{"formula": "Co1 Cu2 Ni2", "sg": "R-3m, #166", "xc": "DFT-PBEsol", "magnetic moment [μ_B/atom]": 0.51}
{"formula": "VFe3N", "sg": "P4/mmm", "case": "-1.5% biaxial strain in the (110) plane", "xc": "DFT-r2SCAN", "remark": "doubtful", "magnetic moment [μ_B/atom]": 1.16}
{"formula": "LaFeO3 (lanthanum iron oxide)", "sg": "Pm-3m, #221", "case": "on the lattice of LaAlO3", "xc": "DFT (LDA)", "magnetic moment [μ_B/atom]": 0.54, "measured": "unstrained LaFeO3 (orthorhombic perovskite, Pnma): saturation moment per atom 0.0088 μB (single crystal, in a saturating field, weak ferromagnetic moment of canted antiferromagnet, bulk)"}
{"formula": "2H-barium manganese trioxide", "sg": "P6_3/mmc, #194", "case": "at 1.5 GPa", "xc": "DFT-PBEsol", "remark": "not the ground state", "magnetic moment [μ_B/atom]": 0.60}
{"formula": "Al1 Sb2 Ti1", "sg": "P-4m2, #115", "xc": "BLYP", "magnetic moment [μ_B/atom]": 0.24}
{"formula": "Mn1 O6 Pb2 Ti1", "sg": "P4/mmm, #123", "xc": "revPBE", "magnetic moment [μ_B/atom]": 0.30}
{"formula": "Co1 Mo1 Ru1 W1", "sg": "Pmmm, #47", "case": "on the lattice of NbMoRuCo", "xc": "DFT-PBEsol", "magnetic moment [μ_B/atom]": 0.00}
{"formula": "Mg2Mn4S5Se", "sg": "P3m1", "xc": "DFT-PBE", "magnetic moment [μ_B/atom]": 1.67}